* Mg2Zn8Se2TeS7 (space group Pm, monoclinic): PBEsol formation energy -0.84 eV per atom
* Sc2ZrN3 (space group Immm, orthorhombic): MS-B86bl (remark: doubtful: it includes the strain energy of another functional's geometry) formation energy -1.83 eV per atom
* Mg3Y3Zn2Al (space group P-62m, hexagonal): HSE06 (remark: doubtful: it includes the strain energy of another functional's geometry) formation energy -0.31 eV per atom
* ordered GaTe0.5Se0.5 (space group C2/m, monoclinic): r²SCAN+D3(BJ) formation energy -0.53 eV per atom
* Mg2Cd3SSe4 (space group R3m): LAK (remark: doubtful: it includes the strain energy of another functional's geometry) formation energy -1.09 eV per atom
* GaAl3N3Sb (space group P3m1, trigonal): LDA (remark: doubtful: it includes the strain energy of another functional's geometry) formation energy -1.08 eV per atom
* Pd4Cd4Ag (space group Imm2): PBEsol formation energy -0.28 eV per atom
* Hf3TiBi4 (space group Pmmn): r²SCAN+D3(BJ) formation energy -0.23 eV per atom
* TaSe2 (space group P-6m2, hexagonal): r²SCAN+rVV10 formation energy -0.93 eV per atom
* MgZn2S2Te (space group Imm2, orthorhombic): PBEsol formation energy -0.79 eV per atom
* MnFe2B (space group I-4, tetragonal): r2SCAN formation energy -0.10 eV per atom
* HfInSe2 (space group R3m, rhombohedral): MS0 (remark: doubtful: it includes the strain energy of another functional's geometry) formation energy -0.90 eV per atom
* Sc4Mo4B3C3 (space group P-1, triclinic): HSE06 formation energy -0.38 eV per atom
* Ni3B (space group Cmcm): r2SCAN formation energy -0.21 eV per atom; vs experiment: Ni3B (orthorhombic, Pnma): formation enthalpy = -88.9 kJ/mol (298 K)
* ordered In0.5Al0.5Se (space group Cc, monoclinic): PBEsol formation energy -0.60 eV per atom
* CdHgZn3Te5 (space group R3m, rhombohedral): HSE06 formation energy -0.53 eV per atom
* Zr5TiC6 (space group C2/m, monoclinic): r2SCAN formation energy -1.02 eV per atom
* Y4ScAs5 (space group I4/m, tetragonal): PBEsol formation energy -1.54 eV per atom
* TiAuAl2 (space group P4/mmm, tetragonal): AM05+SOC (remark: doubtful: it includes the strain energy of another functional's geometry) formation energy -0.55 eV per atom
* Mg4Zn2S4TeSe (space group Cm): PET-MAD-S 1.6+D3(BJ) (machine-learned potential) formation energy -1.34 eV per atom
* ScNi2P2 (space group I4/mmm, tetragonal): PBEsol formation energy -1.05 eV per atom
* NiCu6Zn (space group P4/mmm): LDA (remark: doubtful: it includes the strain energy of another functional's geometry) formation energy -0.02 eV per atom
* arsenopyrite-type FeAsSe: WC (remark: doubtful: it includes the strain energy of another functional's geometry) formation energy -0.42 eV per atom
* Y4HfN5 (space group I4/m): optPBE-vdW (remark: doubtful: it includes the strain energy of another functional's geometry) formation energy -1.93 eV per atom
* CaYPt2 (space group P4/mmm, tetragonal): HSE06 (remark: doubtful: it includes the strain energy of another functional's geometry) formation energy -1.16 eV per atom
* Ta3Ru4Al (space group P4/mmm): PBEsol formation energy -0.47 eV per atom
* ordered Ba0.5Sr0.25Ca0.25 (space group R3m, rhombohedral): r2SCAN formation energy 0.05 eV per atom
* YInSe3 (space group R3m): rVV10 formation energy -1.17 eV per atom
* RuCoCu2Al6 (space group P3m1, trigonal): SCAN+rVV10 (remark: doubtful: it includes the strain energy of another functional's geometry) formation energy -0.48 eV per atom
* ScTiHf2Pd12 (space group I4/mmm, tetragonal): vdW-DF2 (remark: doubtful: it includes the strain energy of another functional's geometry) formation energy -0.68 eV per atom
* NbW3Co4Ge4 (space group Pm): LDA (remark: doubtful: it includes the strain energy of another functional's geometry) formation energy -0.21 eV per atom
* LaSeO3F (space group P-1, triclinic): TM (remark: doubtful: it includes the strain energy of another functional's geometry) formation energy -2.42 eV per atom